Computed values

La4PTe3 (space group R-3m) | r²SCAN+rVV10 | bulk resistivity times mean free path along the axis where the product is largest 38.4 ×10⁻¹⁶ Ω m²
Sr3V2H2O5 (space group Immm) | DFT-r2SCAN | B0 124 GPa